When gaseous GeCl3(dmp) (name: trichloro(3-dimethylaminopropyl)germane) is calculated with r2SCAN-D4//ωB97X-D3(BJ) (remark: not checked against measurements), the vertical IP is 8.58 eV, the IE_ad is 7.57 eV, the adiabatic EA is 1.42 eV and the vertical photodetachment energy of the anion is 2.79 eV. When an MFM capacitor at V = 0 (film: Pca21 Hf₀.₅Zr₀.₅O₂ (001), both electrodes: TiN (111) with Ti termination) (8 cation planes thick, ordered alloy, rock-salt TiN strained to fit the film, abrupt single-domain model, polarization counted from cubic fluorite, polarized from bottom to top, with one O vacancy between cation planes 7 and 8 from the bottom, on a site that is fourfold in the bulk, one per 79 Å², neutral cell, planes counted from the interface that the polarization points away from) is calculated with r2SCAN+rVV10 (remark: not checked against measurements; the film became distorted at an interface), the electronic density of states D(E_F) in cation layer 1 is 0.23 per eV per cation, the electronic density of states D(E_F) in cation layer 2 is 0.013 per eV per cation, the electronic density of states D(E_F) in cation layer 3 is 0.0018 per eV per cation, the electronic density of states D(E_F) in cation layer 4 is 0.00040 per eV per cation, the electronic density of states D(E_F) in cation layer 5 is 0.0018 per eV per cation and the electronic density of states D(E_F) in cation layer 6 is 0.025 per eV per cation. We ran ωB97M-V//ωB97X-D3(BJ) on gaseous OBr2 (name: oxygen dibromide) (remark: not checked against measurements; spin-contaminated) and found that its vertical photodetachment energy of the anion is 3.51 eV. When the band of the skeletal bend at C bonded to C and two O (mixed with the skeletal bend at C bonded to C and three F; the lower in wavenumber of 2 such; one mode per cell) at the reacting site after the step OH* + CF3COOH → O2CCF3* + H2O on HfO₂(1̄11) (monoclinic, hydroxylated, terminal OH 2.3/nm², bridging OH 2.3/nm²) (simulation cell of 1.3 nm²) is calculated with rev-vdW-DF2 (remark: such values missed their lab check in r2SCAN+rVV10; the product may have lower forms), the harmonic frequency is 769 cm-1. We ran transition-state theory on ωB97M-V//r2SCAN+rVV10 on trimethoxy(propyl)silane adsorbed on amorphous Si₃N₄ with 4.3×10¹⁴ cm⁻² NH₂ and 4.3×10¹⁴ cm⁻² NH (supercell area of 1.16 nm²) (remark: not checked against measurements; one patch of a glass that a learned potential made; the slab has a lower form) and found that its activation energy for molecular desorption from the Arrhenius equation at 250 °C is 0.90 eV, its log10 of the molecular desorption rate constant in s⁻¹ at 150 °C is 8.8, its log10 of the molecular desorption rate constant in s⁻¹ at 250 °C is 10.9 and its log10 of the molecular desorption rate constant in s⁻¹ at 350 °C is 12.3. We ran PBEsol + Boltzmann transport on hcp Ru(0001) with one adsorbed Si atom per cell (101 Å² surface cell) (remark: the same calculation in r2SCAN missed its lab check) and found that its non-specularity 1 − p of electron scattering (0 if specular) is 0.370, its surface-scattering contribution to the resistivity–thickness product per surface, thick-film limit is 2.66 μΩ cm nm, its defect cross-section for diffuse scattering is 34.0 Å² and its excess ρ·t over the clean surface for a normalized defect density of 1 nm⁻² is 2.44 μΩ cm nm. We ran HSE06 on r2SCAN geometries on an O atom (bonded to 1 Ga and 2 Zn; 3.47 Å from the defect) at an O vacancy (charge 0; the missing O was bonded to 1 Ga and 2 Zn; nearest metals Ga at 1.5 Å, Zn at 1.6 Å, Zn at 2.0 Å, Zn at 3.5 Å and Zn at 3.6 Å) in amorphous In-Ga-Zn oxide (In:Ga:Zn = 1:1:2) (remark: such values missed their lab check; a learned potential made the glass) and found that its ¹⁷O QCC (C_Q) is 5.17 MHz. We ran r2SCAN meta-GGA on an O atom (bonded to 1 Al at 1.77 Å and 1 W at 1.89 Å with an angle of 150°; 2.3 Å into the amorphous Al2O3 from the electrode's outer plane) in a stack of amorphous Al₂O₃ film between (110)-oriented tungsten electrodes (remark: one small model of the interface; the stack has a lower, rebuilt form) and found that its ground-state QTAIM charge of O is -1.39 e and its number of extra electrons on the core-ionised atom in bands within approximately 1 eV of the Fermi level is -0.02. When the reaction Ru(EtCp)2 → Ru(EtCp)* + EtCp* (Ru(EtCp)2 = bis(ethylcyclopentadienyl)ruthenium) on amorphous TiO₂ with 4.1 OH per 100 Å² of surface (lateral cell area 1.46 nm², under 10 Pa of gas) is calculated with transition-state theory on r2SCAN+rVV10 (remark: this method missed its lab check on sticking probabilities; a higher saddle may lie on the way; one patch of a glass that a learned potential made; the product can fall back, so it assumes a further step that takes 1 s; the saddle covers only part of the step; the saddle may be that of another motion; with estimated vibrations), the log10 of net reaction events per site per second at 150 °C, disregarding competing reactions is -24.6, the log10 of net reaction events per site per second at 250 °C, disregarding competing reactions is -20.3, the log10 of net reaction events per site per second at 350 °C, disregarding competing reactions is -19.2 and the log10 of net reaction events per site per second at 450 °C, disregarding competing reactions is -18.6. When an O atom (bonded to 4 Ga; to 3 Ga without the defect; 3.86 Å from the defect) at an O vacancy (charge +2; the missing O was bonded to 3 Ga; nearest metals Ga at 1.7 Å, Ga at 2.0 Å, Ga at 2.0 Å, Ga at 3.0 Å and Ga at 3.5 Å) in amorphous Ga₂O₃ (a-Ga₂O₃) is calculated with HSE06 on r2SCAN geometries (remark: such values missed their lab check; a learned potential made the glass; includes a lasting rearrangement of the glass), the ¹⁷O QCC (C_Q) is -3.24 MHz. When the reaction cyclo[CH2CHCHCHCHCH]* → CH2CHCHCHCHCH* on Cu(111) is calculated with optB88-vdW//rev-vdW-DF2 (remark: the same calculation in rev-vdW-DF2 missed its lab check), the transition-state energy relative to the adsorbed reactant is 1.84 eV. When the gas-phase reaction SnCl3(OMe) → SnHCl3 + HCHO is calculated with transition-state theory on r2SCAN-D4//PBE0-D3(BJ) (remark: not checked against measurements), the log10 of the first-order rate coefficient at the high-pressure limit, in s⁻¹, at 200 °C is -10.9, the log10 of the first-order rate coefficient at the high-pressure limit, in s⁻¹, at 300 °C is -6.6 and the log10 of the first-order rate coefficient at the high-pressure limit, in s⁻¹, at 400 °C is -3.7.